DFT results

RuB (P6̄m2, #187) by PBE → formation energy from the elements -0.33 eV/atom
Al2SnAs2Se (R3m) by r2SCAN → formation energy from the elements -0.49 eV/atom
PtLa₄Si₂ (I4̄2d, #122) by r2SCAN → formation energy from the elements -0.84 eV/atom
ReCsC₂ (Fd3̄m, #227) by PBE → formation energy from the elements 0.44 eV/atom
RbCu2VO5 (P4mm) by r2SCAN → formation energy from the elements -1.63 eV/atom
V₂Cs₆Cl₅F₇ (P4/mmm, #123) by r2SCAN+U → formation energy from the elements -2.71 eV/atom
SrAgP (P63/mmc) by PBEsol → formation energy from the elements -0.80 eV/atom
HgAgSI (Pmma, #51) by r2SCAN+rVV10 → formation energy from the elements -0.27 eV/atom
cubic SrSnO3 (Pm-3m) by r2SCANh → formation energy from the elements -2.45 eV/atom
Ta4IrB4 (C2/m) by PBE → formation energy from the elements -0.76 eV/atom
ScFe₂Sr₃O₈ (P4/mmm, #123) by r2SCAN → formation energy from the elements -2.62 eV/atom
Os₃Ni₂W (Pm, #6) by PBE → formation energy from the elements -0.04 eV/atom